YTi3N5 (No. 8)
functional: r2SCAN meta-GGA
formation energy per atom: -1.6 eV per atom

Mn4Ir2PtGa (No. 44)
functional: r2SCAN meta-GGA
formation energy per atom: -0.4 eV per atom

RbPbBi (No. 62)
functional: r2SCAN meta-GGA
formation energy per atom: -0.4 eV per atom

Ca2NiN2 (No. 139)
functional: r2SCAN meta-GGA
formation energy per atom: -0.9 eV per atom

ZnFeInO4 (No. 8)
functional: r²SCAN+U
formation energy per atom: -1.8 eV per atom

BaZn4O5 (No. 31)
functional: r2SCAN meta-GGA
formation energy per atom: -1.9 eV per atom

Sc2InN3 (No. 12)
functional: r2SCAN meta-GGA
formation energy per atom: -1.4 eV per atom

Zn2TeS (No. 115)
functional: r²SCAN+rVV10
formation energy per atom: -0.7 eV per atom